Computed values

Compound	Symmetry	Method	Shear modulus (Hill average) [GPa]	Young's modulus (Hill average) [GPa]	Elastic constant C11 [GPa]	Elastic constant C12 [GPa]	Elastic constant C44 [GPa]	Poisson's ratio (Hill average)
cubic AgCu2Al	F-43m, no. 216	PET-OMat-S (machine-learned potential)	24.90	69.73	119.9	114.6	70.87	0.400